Calculated properties

## 4H-SiC [P63mc], Sc on Si's site next to interstitial H, 4H polytype, charge -2, on the Si site with 4 C at 1.88 to 1.89 Å, atom: Sc with 1 H at 1.84 Å and 4 C at 2.12 to 2.16 Å, part of the defect
HSE06 ΔSCF on r2SCAN geometries results
remark: such values missed their lab check, which had only other elements
Sc 2p binding energy minus that of scandium substituting for silicon in charge state -1: -0.65 eV

## wurtzite AlN [P63mc], Hf on Al's site next to Sc on Al's site, charge +1, atom: Sc with 5 N at 2.02 to 2.81 Å, part of the defect
PBEsol ΔSCF on r2SCAN geometries results
remark: such values missed their lab check, which had only other elements
Sc 2p binding energy minus that of scandium substituting for aluminum in charge state 0: 0.49 eV

## monoclinic zirconia [P21/c, no. 14], magnesium-scandium pair (Mg_{Zr}–Sc_{Zr}), charge -1, atom: Sc with 6 O at 2.08 to 2.26 Å, part of the defect
HSE06 ΔSCF on r2SCAN geometries results
remark: such values missed their lab check, which had only other elements
Sc 2p binding energy minus that of scandium substituting for zirconium in charge state -1: 0.03 eV